Computed values

Si (silicon), Mn interstitial (Mn_i), net spin 4 μB at charge +1 and 3 μB at charge 0
functional: HISS
remark: this method missed its lab check
charge-state transition level (+/0) referenced to the VBM: 1.35 eV
charge-state transition level (+/0) under the CBM: 0.07 eV
experiment: Si (Fd-3m): defect level above the valence band 0.75 eV (for Mn, donor (0/+), interstitial), defect level below the conduction band 0.43 eV (for Mn, donor, interstitial)

polar orthorhombic hafnia (Pca21, orthorhombic), Sr substitutional on Hf (SrHf)
functional: r2SCAN with HSE06 band edges + a polaron self-interaction correction
remark: the host's gap may be too narrow; the carriers probably lie mostly on the host's atoms
charge-state transition level (−/2−) referenced to the VBM: 1.31 eV
charge-state transition level (−/2−) under the CBM: 4.77 eV

Al on Mo's site in free-standing monolayer 2H-MoS2
functional: r2SCAN+rVV10
remark: such values missed their lab check
charge-state transition level (+/0) referenced to the VBM: -0.13 eV
charge-state transition level (+/0) under the CBM: 1.90 eV
ε(+1/0) − E_vac: -6.29 eV
charge-state transition level (0/−) referenced to the VBM: 1.03 eV
charge-state transition level (0/−) under the CBM: 0.73 eV
ε(0/-1) − E_vac: -5.13 eV

4H-silicon carbide (P63mc, hexagonal), B–vacancy complex (BSi–VC), in its lowest form at each charge
functional: DD-r2SCAN
remark: not checked against measurements
charge-state transition level (0/−) referenced to the VBM: 2.88 eV
pressure coefficient of ε(0/-1) − E_V: 0 meV/GPa
∂(E_CBM − ε(0/-1))/∂P: 3 meV/GPa

GeSi3 (P-4m2, tetragonal), Nb substitutional on Si (NbSi), an ordered alloy, on the 2g site with 2 Si + 2 Ge neighbours at a mean 2.38 Å
functional: DD-RSH-CAM
remark: less sure for a partly filled d or f shell; a charge may not be stable; this method missed its lab check
charge-state transition level (+/0) referenced to the VBM: 0.41 eV
charge-state transition level (+/0) under the CBM: 0.48 eV
charge-state transition level (0/−) referenced to the VBM: 0.56 eV
charge-state transition level (0/−) under the CBM: 0.34 eV

an extra Al atom in amorphous La2Si2O7, mean over cells' lowest sites
functional: HSE06 on r2SCAN geometries
remark: not checked against measurements; a learned potential made the glass
charge-state transition level (3+/+) referenced to the VBM: 4.32 eV

ZrO2 (P42/nmc), Mn on Zr's site
functional: DD-RSH-CAM
remark: less sure for a partly filled d or f shell; this method missed its lab check
charge-state transition level (2−/3−) referenced to the VBM: 6.34 eV
charge-state transition level (2−/3−) under the CBM: 0.32 eV

Ag substituting for S in free-standing monolayer 2H-WS2
functional: r2SCAN+rVV10 + SOC
remark: such values missed their lab check
charge-state transition level (+/0) referenced to the VBM: 0.53 eV
charge-state transition level (+/0) under the CBM: 1.18 eV
ε(+1/0) − E_vac: -5.19 eV
charge-state transition level (0/−) referenced to the VBM: 1.62 eV
charge-state transition level (0/−) under the CBM: 0.09 eV
ε(0/-1) − E_vac: -4.11 eV

aluminum atom replacing gallium in a free-standing GaS monolayer
functional: dielectric-dependent range-separated hybrid r2SCAN
remark: such values missed their lab check
charge-state transition level (0/−) referenced to the VBM: 4.16 eV
charge-state transition level (0/−) under the CBM: 0.13 eV
ε(0/-1) − E_vac: -3.17 eV

beta-silicon nitride (P63/m, hexagonal), Bi substitutional on Si (BiSi)
functional: G0W0@r2SCAN + r2SCAN relaxation energies
remark: spin-orbit coupling matters here, and is left out; the host's gap may be too narrow; not converged with the cell's size; not checked against measurements
charge-state transition level (−/2−) referenced to the VBM: 5.19 eV

wurtzite cadmium sulphide, Ge substitutional on S (GeS)
functional: DFT-HSE06
remark: a charge may not be stable
charge-state transition level (2+/+) referenced to the VBM: 1.03 eV
charge-state transition level (2+/+) under the CBM: 1.20 eV
charge-state transition level (+/0) referenced to the VBM: 1.19 eV
charge-state transition level (+/0) under the CBM: 1.04 eV

monoclinic gallium(III) oxide, C substitutional on O (CO), on the O site with 3 Ga neighbours at a mean 1.87 Å, net spin 1 μB at charge +1 and 0 μB at charge 0
functional: DD-r2SCAN
remark: one charge is never the lowest (negative U)
charge-state transition level (+/0) referenced to the VBM: 2.69 eV
charge-state transition level (+/0) under the CBM: 2.85 eV

2H-tungsten diselenide, vanadium substitutional on W
functional: DD-RSH-CAM
remark: not converged with the cell's size; less sure for a partly filled d or f shell; this method missed its lab check
charge-state transition level (0/−) referenced to the VBM: 0.36 eV
charge-state transition level (0/−) under the CBM: 1.15 eV

carbon atom replacing oxygen in a free-standing BiOCl monolayer
functional: r2SCAN+rVV10 + SOC
remark: one charge is never the lowest in HSE06 (negative U); such values missed their lab check
charge-state transition level (0/−) referenced to the VBM: 1.58 eV
charge-state transition level (0/−) under the CBM: 1.27 eV
ε(0/-1) − E_vac: -6.16 eV
charge-state transition level (−/2−) referenced to the VBM: 1.28 eV
charge-state transition level (−/2−) under the CBM: 1.57 eV
ε(-1/-2) − E_vac: -6.46 eV

wurtzite BeO (P63mc), Ti on Be's site
functional: G0W0@r2SCAN + r2SCAN relaxation energies
remark: less sure for a partly filled d or f shell; the host's gap may be too narrow; not converged with the cell's size; not checked against measurements
charge-state transition level (2+/+) referenced to the VBM: 4.17 eV

F_N defect in a freestanding h-BN monolayer
functional: rev-vdW-DF2
remark: such values missed their lab check
charge-state transition level (2+/+) referenced to the VBM: -0.75 eV
ε(+2/+1) − E_vac: -6.72 eV
charge-state transition level (+/0) referenced to the VBM: -0.67 eV
ε(+1/0) − E_vac: -6.64 eV
charge-state transition level (0/−) referenced to the VBM: 4.50 eV
ε(0/-1) − E_vac: -1.47 eV

(Ti_MoV_Te) pair in suspended monolayer 2H-MoTe2
functional: DFT-HSE06
remark: such values missed their lab check
charge-state transition level (0/−) referenced to the VBM: 0.69 eV
charge-state transition level (0/−) under the CBM: 0.88 eV
ε(0/-1) − E_vac: -4.53 eV
charge-state transition level (−/2−) referenced to the VBM: 1.33 eV
charge-state transition level (−/2−) under the CBM: 0.24 eV
ε(-1/-2) − E_vac: -3.89 eV

MgO (magnesium oxide), Ti substitutional on Mg (TiMg), in its lowest form at each charge
functional: DFT-r2SCAN
remark: not checked against measurements
charge-state transition level (+/0) referenced to the VBM: 4.23 eV
pressure coefficient of ε(+1/0) − E_V: 9 meV/GPa
∂(E_CBM − ε(+1/0))/∂P: 52 meV/GPa

bixbyite In2O3 (Ia-3), Cd on In's site, in its lowest form at each charge
functional: DD-r2SCAN
remark: not checked against measurements
charge-state transition level (0/−) referenced to the VBM: 1.29 eV
pressure coefficient of ε(0/-1) − E_V: 10 meV/GPa
∂(E_CBM − ε(0/-1))/∂P: 26 meV/GPa

tetragonal magnesium fluoride, Si interstitial (Si_i)
functional: G0W0@r2SCAN + r2SCAN relaxation energies
remark: a lower state may be missing; a charge may not be stable; an unsure finite-size correction; the host's gap may be too narrow; not converged with the cell's size; not checked against measurements
charge-state transition level (2−/3−) referenced to the VBM: 11.56 eV

AlN (aluminum nitride), P substitutional on Al (PAl), in its lowest form at each charge
functional: DD-r2SCAN
remark: not checked against measurements
charge-state transition level (2+/0) referenced to the VBM: 4.61 eV
pressure coefficient of ε(+2/0) − E_V: 25 meV/GPa
∂(E_CBM − ε(+2/0))/∂P: 19 meV/GPa

α-aluminium fluoride, Cl interstitial (Cl_i)
functional: G0W0@r2SCAN + r2SCAN relaxation energies
remark: a lower state may be missing; an unsure finite-size correction; the carriers may be the host's own; a charge may not be stable; the host's gap may be too narrow; the guest may have taken a host atom's site; not converged with the cell's size; not checked against measurements
charge-state transition level (3+/2+) referenced to the VBM: 2.47 eV

tetragonal PbTiO3 (P4mm), Nb on Ti's site
functional: DD-RSH-CAM
remark: less sure for a partly filled d or f shell; this method missed its lab check
charge-state transition level (+/0) referenced to the VBM: 3.08 eV
charge-state transition level (+/0) under the CBM: 0.80 eV

Sc interstitial in a-SiO2, mean over cells' lowest sites
functional: PBEsol on r2SCAN geometries
remark: not checked against measurements; a learned potential made the glass
charge-state transition level (3+/+) referenced to the VBM: 1.62 eV
charge-state transition level (+/0) referenced to the VBM: 4.28 eV

CuAu-ordered AlGaAs2, Ti substitutional on Al (TiAl), an ordered alloy
functional: r2SCAN with HSE06 band edges
remark: less sure for a partly filled d or f shell; this method missed its lab check
charge-state transition level (+/0) referenced to the VBM: 0.76 eV
charge-state transition level (+/0) under the CBM: 1.08 eV
charge-state transition level (0/−) referenced to the VBM: 1.49 eV
charge-state transition level (0/−) under the CBM: 0.36 eV

phosphorus atom replacing indium in a free-standing InSe monolayer
functional: rev-vdW-DF2
remark: its spin or shape changed in this method; such values missed their lab check
charge-state transition level (2+/+) referenced to the VBM: -0.03 eV
charge-state transition level (2+/+) under the CBM: 1.49 eV
ε(+2/+1) − E_vac: -6.19 eV
charge-state transition level (+/0) referenced to the VBM: 0.33 eV
charge-state transition level (+/0) under the CBM: 1.13 eV
ε(+1/0) − E_vac: -5.83 eV

tellurantimony (antimony(III) telluride), Cu interstitial (Cu_i)
functional: HSE06 + a hydrogenic model with r2SCAN's band mass
remark: an unsure finite-size correction; a lower state may be missing; spin-orbit coupling matters here, and is left out; less sure for a partly filled d or f shell; this method missed its lab check
charge-state transition level (+/0) referenced to the VBM: 0.43 eV
charge-state transition level (+/0) under the CBM: 0.00 eV

zinc-blende boron phosphide, F interstitial (F_i)
functional: DFT-HSE06
remark: a lower state may be missing; this method missed its lab check
charge-state transition level (+/0) referenced to the VBM: 1.13 eV
charge-state transition level (+/0) under the CBM: 0.83 eV
charge-state transition level (0/−) referenced to the VBM: 1.59 eV
charge-state transition level (0/−) under the CBM: 0.37 eV

trigonal yttrium oxyfluoride, Ti substitutional on Y (TiY)
functional: DD-RSH-CAM
remark: less sure for a partly filled d or f shell; the host's gap may be too wide; this method missed its lab check
charge-state transition level (+/0) referenced to the VBM: 4.97 eV
charge-state transition level (+/0) under the CBM: 3.56 eV
charge-state transition level (0/−) referenced to the VBM: 6.18 eV
charge-state transition level (0/−) under the CBM: 2.34 eV

zinc-blende SiGe, Ta substitutional on Si (TaSi), an ordered alloy, in its lowest form at each charge
functional: DFT-r2SCAN
remark: one charge would lose its carrier to a band; not checked against measurements
charge-state transition level (+/0) referenced to the VBM: -0.21 eV
pressure coefficient of ε(+1/0) − E_V: 80 meV/GPa
∂(E_CBM − ε(+1/0))/∂P: -97 meV/GPa

GaSb (gallium antimonide), Si substitutional on Sb (SiSb)
functional: DD-RSH-CAM + a hydrogenic model with r2SCAN's band mass
remark: an unsure finite-size correction; spin-orbit coupling matters here, and is left out; this method missed its lab check
charge-state transition level (0/−) referenced to the VBM: 0.02 eV
charge-state transition level (0/−) under the CBM: 1.00 eV
experiment: GaSb (F-43m): defect level above the valence band 9.4 meV (for Si, acceptor, Sb site); GaSb (zincblende, F-43m): defect level above the valence band 0.01 eV (for Si, acceptor, approximate)

InGaZnO4 (IGZO) (P2/m, monoclinic), vacancy–vacancy complex (VO–VO), with its cations ordered, on the O site with 1 Ga + 3 In neighbours at a mean 2.15 Å and the O site with 1 Ga + 3 In neighbours at a mean 2.15 Å, net spin 1 μB at charge +3 and 0 μB at charge +2
functional: DD-r2SCAN
remark: one charge is never the lowest (negative U)
charge-state transition level (3+/2+) referenced to the VBM: 2.05 eV
charge-state transition level (3+/2+) under the CBM: 2.03 eV